DFT results

With r2SCAN, we obtain for Sc4CPSe2 (P2/m) an average QTAIM charge of Sc of 1.71 e, an average QTAIM charge of C of -2.23 e, an average QTAIM charge of P of -1.85 e and an average QTAIM charge of Se of -1.37 e.
With r2SCAN+rVV10, we obtain for CoMnSe2 (No. 115) a theoretical electronic band gap of 0.0 eV.
Calculations on Ta3AsSe3 (No. 176) with r2SCAN yield a stiffness coefficient c11 of 135 GPa, a stiffness coefficient c12 of 47.9 GPa, a stiffness coefficient c13 of 81.6 GPa, a stiffness coefficient c33 of 170 GPa and a stiffness coefficient c44 of 78.3 GPa.
With r2SCAN, we obtain for Ba3MgTc2O9 (P-3m1) a total magnetic moment per atom of 0.0 μB/atom.
With r2SCAN, we obtain for LaPdZn2Al (Imm2) a volume-specific absorption cross-section σ_abs/V of a small sphere in H₂O (400–700 nm) of 25 μm²/μm³ and a volume-specific absorption cross-section σ_abs/V of a small sphere in H₂O (700–1350 nm) of 4.4 μm²/μm³.
With r2SCAN, we obtain for Sc4HfPd5 (No. 123) a ΔE_f of -0.8 eV per atom.
Calculations on V5FeIr4 (No. 123) with r2SCAN yield a V–Fe nearest-neighbor distance of 2.49 Å and a V–Ir nearest-neighbor distance of 2.62 Å.
With r2SCAN, we obtain for Ba8PdZn2 (No. 12) a volume of 44 Å³/atom.